Simulation summary

- tetragonal LaVN₂ (P4/nmm, No. 129): PBE cell volume per atom 14 Å³/atom
- BaAu2Si2 (I4/mmm): r²SCAN net magnetic moment μ 0.0 Bohr magnetons per atom